- trigonal Mo$_4$S$_3$Se$_4$Te (space group No. 156): r2SCAN+D3(BJ) crystal density 6.390 g/cm³, mean nearest-neighbour distance 2.494 angstrom, unit-cell parameter a 3.277 angstrom, lattice constant c 25.81 angstrom, mean Mo-site bond distance (CN = 6) 2.506 angstrom
- cubic PdFe (space group No. 221): EAM (force field) (remark: not the ground state) shear modulus (VRH average) 42.67 GPa, polycrystalline Young's modulus (Hill) 118.1 GPa, second-order elastic constant C$_{11}$ 186.7 GPa, second-order elastic constant C$_{12}$ 162.0 GPa, second-order elastic constant C$_{44}$ 91.28 GPa, Poisson's ratio from the Hill-averaged bulk and shear moduli 0.384
- rhombohedral GaSb$_3$Se$_4$Te$_2$ (space group No. 160), same cell size and shape as ScSb$_3$Se$_4$Te$_2$: DFT-LDA (remark: doubtful) electronic density of states near the Fermi level (within about 0.2 eV) 0.079 states/eV per atom
- hexagonal Na$_3$Sb: DFT-LDA calculated electronic band gap 0.55 eV [expt.: band gap 1.1 eV (α)]